| compound | symmetry | system | method | remark | result |
|---|---|---|---|---|---|
| rhombohedral GaInSSe | R3m | lead incorporated on the indium sublattice, 1 of 7 replaced | PBEsol+D3(BJ) | doubtful | total spin magnetic moment of the cell 0.474 μ_B; largest atomic spin magnetic moment 0.065 μ_B |
| orthorhombic O5Ta2 | Cmmm | (010) face, d_slab = 19.7 Å | r2SCAN | doubtful: it includes the strain energy of another functional's geometry | surface energy σ 0.84 J/m² |